Al₅In₂GaSb₄As₄ [P1, #1]; HISS+SOC; directionally averaged hole effective mass (harmonic mean): 0.207 mₑ; alloy formation enthalpy from the Cm parent compounds Al₅Ga₃Sb₄As₄ and Al₅In₃Sb₄As₄: 3.858 meV/atom
AlB₇N₄P₄ [Cm, #8], 2D slab, 1 layer; rVV10; heat of formation: -0.34 eV per atom
Cu₂SiSe₃ [Cmc2₁, #36], (100) slab, 11.5 Å film; DFT (LDA); ionization energy: 4.98 eV
Au₂Ag₇Ga₂ [C2/m, #12], (010) slab, 8.0 Å film; DFT-r2SCAN; surface energy γ: 1.11 J m-2